compound; space group; system; method; V off-site displacement Δr [angstrom]
3C-SiC; F-43m; V on C's site, charge +3, V relaxed off the site, like an interstitial beside a vacancy; r2SCAN; 1.56
cubic diamond (C); -; substitutional vanadium, charge state -1, 2 unpaired electrons; r2SCAN; 0.00